Simulation summary

According to LAK on r2SCAN geometries, a Zn atom (bonded to 4 O at 1.89 to 2.02 Å) in InGaZnO4 in a low-density amorphous state at 5.24 g/cm³ (defect-free, quenched sample 4) (remark: such values missed their lab check; a learned potential made the glass; the sign means little, as η is near 1) has a ⁶⁷Zn quadrupolar coupling constant C_Q of 20.3 MHz.